Compound & Case & Method & Remark & Ground-state Bader charge of S [e] & Bader charge on S in the core-hole state, including the charge of the hole [e] & Adsorbate Bader electron gain in the core-hole state (overstates charge transfer) \\
\hline
(101) face of alpha-cristobalite SiO2 carrying 4.9 hydroxyls per square nanometre as single silanols & S atom (in C7H12HfNS; bonded to H and Hf; accepting an H bond from O, donating an H bond to O) of the adsorbed product of the step O-Hf(C5H5)(NMe2)2* + H2S → O-Hf(C5H5)(NMe2)(SH)* + HNMe2 (earlier: HfCp(NMe2)3 binds at O-H and loses NMe2 as HNMe2), adsorbed at a surface density of 0.61 × 10¹⁴ per cm² & r2SCAN on r2SCAN+rVV10 geometries & the product may have lower forms & -0.55 & -0.33 & 0.15 \\